Calculated properties

KBaP in F-43m; DD-r²SCANH; calculated smallest valence-to-conduction band gap at the same k-point: 2.350 eV
Ag2ZrCl6 in R-3; HSE06+D3(BJ); calculated smallest valence-to-conduction band gap at the same k-point: 4.238 eV; hole effective mass mh* harmonically averaged over directions: 4.291 m₀; Voigt–Reuss–Hill shear modulus: 6.72 GPa; Young's modulus (Voigt–Reuss–Hill average): 18.35 GPa; C11: 32.72 GPa; C12: 22.92 GPa